{"formula": "monoclinic ZrO₂", "case": "vacancy–H complex (V_Zr–Hᵢ)", "xc": "PBE0", "remark": "the host may rearrange around v_Zr–H_i(+1); the host may rearrange around v_Zr–H_i(0)", "donor level (+/0) above E_v [eV]": 1.86}
{"formula": "SrZrF₆ (strontium zirconium fluoride)", "sg": "Cmme, orthorhombic", "case": "Cr on the Zr site", "xc": "DD-RSH-CAM", "double acceptor level (-/2-) above E_v [eV]": 8.80, "double acceptor level (-/2-) below E_c [eV]": 3.78}
{"formula": "c-BN", "case": "C–Mg complex (C_N–Mg_B)", "xc": "HSE06", "donor level (+/0) above E_v [eV]": 0.04, "donor level (+/0) below E_c [eV]": 5.75, "acceptor level (0/-) above E_v [eV]": 1.64, "acceptor level (0/-) below E_c [eV]": 4.16, "double acceptor level (-/2-) above E_v [eV]": 4.09, "double acceptor level (-/2-) below E_c [eV]": 1.70}
{"formula": "Ag3TaS4", "sg": "P-43m", "case": "interstitial H", "xc": "HSE06", "transition level (+/-) above E_v [eV]": 1.54, "transition level (+/-) below E_c [eV]": 1.24}
{"formula": "InSbS3", "sg": "Pnma", "case": "S on In's site", "xc": "r2SCAN+rVV10 with HSE06 band edges", "donor level (+/0) above E_v [eV]": 1.40, "donor level (+/0) below E_c [eV]": 0.74, "acceptor level (0/-) above E_v [eV]": 1.42, "acceptor level (0/-) below E_c [eV]": 0.72}
{"formula": "KAgHfTe₂Se", "sg": "P2₁/m, monoclinic", "case": "Ba on the K site", "xc": "HSE06", "donor level (+/0) above E_v [eV]": 0.59, "donor level (+/0) below E_c [eV]": 0.03}
{"formula": "Sr₂(CN₂)Cl₂", "sg": "C2/m, monoclinic", "case": "interstitial H atom", "xc": "HSE06", "transition level (+/-) above E_v [eV]": 3.17, "transition level (+/-) below E_c [eV]": 2.30}
{"formula": "Cu₂CdGeSe₂S₂", "sg": "Fmm2, orthorhombic", "case": "N on the Se site", "xc": "r2SCAN with HSE06 band edges", "acceptor level (0/-) above E_v [eV]": 0.08, "acceptor level (0/-) below E_c [eV]": 1.14}
{"formula": "K₃Au₃Sb₂ (potassium gold antimonide)", "sg": "R3̄m, rhombohedral", "case": "Te on the Sb site", "xc": "DD-RSH-CAM", "donor level (+/0) above E_v [eV]": 1.56, "donor level (+/0) below E_c [eV]": 0.01}
{"formula": "Y2Hf2O5Se2", "sg": "I4/mmm", "case": "Hf vacancy", "xc": "r2SCAN with HSE06 band edges", "remark": "further charges may be stable", "transition level (3-/4-) above E_v [eV]": 0.88, "transition level (3-/4-) below E_c [eV]": 2.22}
{"formula": "Ga₄SnO₇ (gallium tin oxide)", "sg": "Pmn2₁, orthorhombic", "case": "Sn self-interstitial", "xc": "r2SCAN with HSE06 band edges", "remark": "further charges may be stable", "transition level (2+/0) above E_v [eV]": 2.75, "transition level (2+/0) below E_c [eV]": 1.15}
{"formula": "β-TeO₃", "case": "S on the O site", "xc": "HSE06", "transition level (4+/3+) above E_v [eV]": 0.36, "transition level (4+/3+) below E_c [eV]": 2.57, "triple donor level (3+/2+) above E_v [eV]": 1.34, "triple donor level (3+/2+) below E_c [eV]": 1.59}
{"formula": "Na2BeSiO4", "sg": "P21/c", "case": "Na vacancy, site 4e at 0.26 0.68 0.14", "xc": "r2SCAN with HSE06 band edges", "remark": "further charges may be stable", "acceptor level (0/-) above E_v [eV]": 1.84, "acceptor level (0/-) below E_c [eV]": 4.69}
{"formula": "ordered Cd₀.₂₅Zn₀.₇₅S", "sg": "P4̄3m, cubic", "case": "Li on the Cd site", "xc": "r2SCAN with HSE06 band edges", "remark": "further charges may be stable", "transition level (+/-) above E_v [eV]": 0.29, "transition level (+/-) below E_c [eV]": 2.65}
{"formula": "β-Ga₂O₃", "case": "C on the O site, atomic position 4i: 0.5, 0, 0.76", "xc": "r2SCAN with HSE06 band edges", "remark": "further charges may be stable", "donor level (+/0) above E_v [eV]": 1.94, "donor level (+/0) below E_c [eV]": 2.24, "acceptor level (0/-) above E_v [eV]": 3.43, "acceptor level (0/-) below E_c [eV]": 0.75}
{"formula": "corundum-type Mg₄Ta₂O₉", "case": "interstitial H atom", "xc": "r2SCAN with HSE06 band edges", "transition level (+/-) above E_v [eV]": 3.99, "transition level (+/-) below E_c [eV]": 1.96}